Computed values

- Pb3SnS4 (space group No. 65): SOGGA energy measured from that of the C2/m ordering with an unlike-pair fraction of 42% 0.976 meV per atom